Simulation summary

HfSiO₄ (Pmma); DFT-r2SCAN; electron effective mass 0.74 m₀
AuGaAsCl (I212121); PBE+D3(BJ); electron effective mass 0.11 m₀
CdSnO2 (P4/nmm), at 1 GPa; DFT (LDA); electron effective mass 0.47 m₀
MnCuO₂ (P-1), at a pressure of 5 GPa; LDA+U; electron effective mass 0.98 m₀
Sb₂Se₃ (Pnma), uniaxial strain ∥ [010]: +1.5%; PBEsol+D3(BJ) (remark: doubtful); electron effective mass 0.16 m₀ [observed: unstrained Sb2Se3 (Pnma): electron mass 2.2 m_e]
GeSi11 (R3); GFN1-xTB (tight binding); electron effective mass 0.34 m₀
SiC (P6₃mc), +1% equibiaxial strain in (0001), other strain components zero; GFN1-xTB (tight binding); electron effective mass 0.57 m₀ [observed: unstrained SiC (alpha, wurtzite, P63mc): electron mass 0.6 m_e (300 K)]
Mg₆S₅Se (P3m1), (10-10)-plane biaxial strain: -1%; DFT-PBEsol; electron effective mass 0.24 m₀
Mg₆Cd₂S₅Se₃ (P3m1); mBJ; electron effective mass 0.38 m₀
NbScO₄ (Cmmm), (010)-plane biaxial strain: -1.2%; DFT-PBE; electron effective mass 0.87 m₀
Ti₂LaNaO₆ (P4/mmm), sheared by +2.25% between the [110] and [001] axes; DFT-PBEsol (remark: doubtful); electron effective mass 0.60 m₀
MoW₃O₁₂ (P4), -3% equibiaxial strain in (001), other strain components zero; PW91+U (remark: doubtful); electron effective mass 0.31 m₀
MoTe₂, sheet; DFT-PBE; electron effective mass 0.56 m₀
InCu₂ScO₄ (C2/m), +3% equibiaxial strain in (010), other strain components zero; DFT-PBEsol; electron effective mass 0.48 m₀
cubic SnCaO₃; DFT-PBE; electron effective mass 0.21 m₀
Bi₂Mg₂Ca (P-3m1); DFT-r2SCAN (remark: doubtful); electron effective mass 0.30 m₀